r²SCAN gives IrCo5Ni4 (P3m1) (at 2.5 GPa) a D(E) averaged from about 0.2 eV below to about 0.2 eV above EF of 0.833 states/eV per atom, an electron spin polarization in an energy window around EF of -57.75 % and a max. atomic spin moment ms of 1.959 μB. GGA-PBEsol gives CrIr3 (P63/mmc) (+1.5% uniaxial strain along [0001]) a D(E) averaged from about 0.2 eV below to about 0.2 eV above EF of 0.794 states/eV per atom, an electron spin polarization in an energy window around EF of 29.41 %, a max. atomic spin moment ms of 0.781 μB, an E_MAE (easy axis > 0) of -0.095 meV atom⁻¹, a magnetocrystalline anisotropy constant K (K > 0 for an easy axis) of -1.134 MJ/m³ and an orbital moment of the most magnetic element of 0.055 μB. PBEsol+SOC predicts that Mo2FeGaN (P4/mmm) has a D(E) averaged from about 0.2 eV below to about 0.2 eV above EF of 0.565 states/eV per atom, a max. atomic spin moment ms of 1.524 μB and a maximum absolute site-resolved orbital moment m_orb of 0.076 μB. mBEEF gives MnCu2TeO6 (R3, no. 146) a D(E) averaged from about 0.2 eV below to about 0.2 eV above EF of 0.504 states/eV per atom, an electron spin polarization in an energy window around EF of 98.17 % and a max. atomic spin moment ms of 3.448 μB. WC gives TaWAl6 (C2/m) a D(E) averaged from about 0.2 eV below to about 0.2 eV above EF of 0.408 states/eV per atom. AM05 gives C3Si2 (Imma, no. 74) a D(E) averaged from about 0.2 eV below to about 0.2 eV above EF of 0.106 states/eV per atom. HSE gives CuInSn6 (R-3, no. 148) a D(E) averaged from about 0.2 eV below to about 0.2 eV above EF of 0.405 states/eV per atom. r²SCAN gives PtPd6Ag (P4/mmm, no. 123) a D(E) averaged from about 0.2 eV below to about 0.2 eV above EF of 1.685 states/eV per atom.